* Ga3In3AsP2Sb3 (space group Pm, no. 6): HSE (remark: doubtful: it includes the strain energy of another functional's geometry) energy of mixing ΔE_mix (reference states: InGaAsSb and InGaPSb, both in space group Pm) 3.484 meV per atom